First-principles data

the reaction Ir(C2H4)2Cp(g) + 15/7 AlH(CH3)2(g) → IrAl(s) + 8/7 AlCp(g) + 2 C2H4(g) + 25/7 CH4(g)
functional: rev-vdW-DF2
remark: this method missed its lab check, putting depositions too far uphill
ΔE_elec of reaction: -4.09 eV
Gibbs free energy of reaction at 200 °C and 1 bar partial pressure of each gas: -5.72 eV
Gibbs free energy of reaction at 300 °C and 1 bar partial pressure of each gas: -6.08 eV
Gibbs free energy of reaction at 400 °C and 1 bar partial pressure of each gas: -6.43 eV

amorphous mixed oxide of indium, gallium and zinc in the atomic proportions 3:1:1, O atom (bonded to 4 In at 2.16 to 2.35 Å), defect-free, melt-quenched sample 8
functional: LAK on r2SCAN geometries
remark: such values missed their lab check; a learned potential made the glass
C_Q (e²qQ/h) of ¹⁷O: 2.99 MHz

rhombohedral LaAlO3 [R-3c], Mg on Al's site next to interstitial H, charge 0
functional: r²SCAN
remark: such values missed their lab check, which had only other elements
initial-state La 3d BE shift vs. pristine bulk (one atom, 2.8 Å from defect center): -0.06 eV
initial-state La 3d BE shift vs. pristine bulk (one atom, 2.9 Å from defect center): -0.08 eV
initial-state Al 2p BE shift vs. pristine bulk (one atom, 3.2 Å from defect center): 0.08 eV
initial-state La 3d BE shift vs. pristine bulk (one atom, 3.2 Å from defect center): 0.16 eV
initial-state La 3d BE shift vs. pristine bulk (one atom, 3.9 Å from defect center): -0.01 eV
initial-state La 3d BE shift vs. pristine bulk (one atom, 4.0 Å from defect center): 0.01 eV

TiO2 [P42/mnm], rutile-type structure, in shear on (001) along [010], other stresses relaxed
functional: r²SCAN
remark: past the first instability in r2SCAN
true shear stress at a shear strain of 3.5%: 4.48 GPa
true shear stress at a shear strain of 7%: 8.94 GPa
true shear stress at a shear strain of 10.5%: 13.3 GPa
true shear stress at a shear strain of 14%: 17.6 GPa
true shear stress at a shear strain of 17.5%: 21.7 GPa
true shear stress at a shear strain of 21%: 25.6 GPa

reaction Ru(CH2CHCHCH2)(PhEt)* → Ru(PhEt)* + CH2CHCHCH2* on Ru(10-15) precovered with 11.8 H per nm², 1.69 nm² cell, PhEt: ethylbenzene
functional: r2SCAN+rVV10//rev-vdW-DF2
remark: the same calculation in rev-vdW-DF2 missed its lab check on clean surfaces' barriers; an adsorbate's ring lies on the surface, and has nearly left its metal
forward activation barrier from the adsorbed reactant: 0.45 eV

Σ3 (112)[1-10] symmetric tilt grain-boundary diffusion of the substitutional Mo–vacancy pair, vacancy on Ni sites, in CsCl-type NiAl
functional: RPBE
remark: not checked against measurements
E_seg relative to the same defect in bulk NiAl (negative = bound): -0.31 eV

added hydrogen atom in amorphous Cu60Zr40, energetically preferred site, mean of the cells
functional: r²SCAN
remark: a learned potential made the glass
H–host nearest-neighbor distance: 2.05 angstrom
CN of H: 4

parallel bilayer of GaSe-type AlSe on PtSe2 in AbC CaaC stacking, stacking listed bottom to top, anions in uppercase, layers strained to a common in-plane lattice constant
functional: HSE06-D3(BJ) on r2SCAN+rVV10 geometries
remark: not checked against measurements
electrostatic potential step Δφ across the slab (vacuum above minus below): 63.5 mV

a free-standing (001) film of 6 cation layers cut from polar orthorhombic (Pca21) Hf0.5Zr0.5O2, polar axis c, Hf and Zr in alternate planes, 1×2 cell, with 2 × (OH⁻ added on the positive face and H⁺ added on the negative face), doped with 2 Sm for Hf and 1 O vacancy per 53 Å² cell, dopants in the outermost cation layer at the polarization's positive face
functional: one-shot HSE06 on r2SCAN+rVV10 orbitals and geometries
remark: not checked against measurements; includes a lasting rearrangement of the host
Sm solution energy with bixbyite Sm2O3 as source and monoclinic HfO2 as sink: -0.440 eV per Sm

SiH3 adsorbed on Si-terminated CoSi2(111) precovered with 2.7 Me-amd per nm², 1.49 nm² cell, Me-amd: N,N'-dimethylacetamidinate
functional: rev-vdW-DF2
remark: the layer has a lower arrangement that the search missed
total net Bader charge summed over the adsorbate atoms: -0.11 e
Δφ on adsorption: 0.25 eV
highest-frequency harmonic mode of the adsorbate: 2073 cm-1

the reactant complex of the gas-phase abstraction Zn(CH3)2 + Cl → Zn(CH2)(CH3) + HCl, doublet
functional: ωB97M-V//ωB97X-D3(BJ)
remark: not checked against measurements
relative enthalpy ΔH at 298 K (isolated reactants taken as zero): -163.3 kJ/mol

Si(CH3)3(OCH(CH2N(CH3)2)(CH3)) adsorbed on Cu(111)
functional: rev-vdW-DF2
ΔZPE of adsorption: 0.03 eV
total net Bader charge summed over the adsorbate atoms: 0.03 e
ΔΦ_ads at an area of 1.41 nm² per adsorbate: -0.76 eV
highest-frequency harmonic mode of the adsorbate: 3027 cm-1